DFT results

- bare Ru(0001) versus methylated amorphous SiO2 (a model of SiOCH), with 2.8 Si-CH3 and 1.4 OH per nm², initial uptake of tricarbonyl(2,3-dimethylbutadiene)ruthenium after the inhibitor trimethoxy(propyl)silane (100 Pa; a layer with a one-molecule gap in each cell wherever it stays), precursor at 10 Pa: transition-state theory on rev-vdW-DF2//r2SCAN+rVV10 (no better than guessing on published processes) (remark: this method missed its lab check on sticking probabilities; first steps on ideal surfaces, not a film's selectivity; one patch of a glass that a learned potential made; the slab may have a lower form; this approach missed its lab check on selectivity; uptake on Ru(0001) is rough; uptake on SiOCH may be too low) log10(R_Ru(0001)/R_SiOCH) for uptake at 150 °C 14.3